Compound & Functional & Remark & Niobium-fluorine distance in the activated complex (bond being broken) [Å] & Magnitude of the TS imaginary frequency with the slab atoms held fixed [cm⁻¹] & net charge on the adsorbate at the saddle point (Bader partitioning) [e] & Zero-point vibrational energy correction to the forward reaction barrier [eV] \\
\hline
loss of one F atom from adsorbed NbF$_4$ to the surface, forming NbF$_3$* and F*, on Si-terminated NbSi$_2$(10$\bar{1}$2) & rev-vdW-DF2 & the surface itself rearranges & 3.55 & 106 & -0.82 & -0.02 \\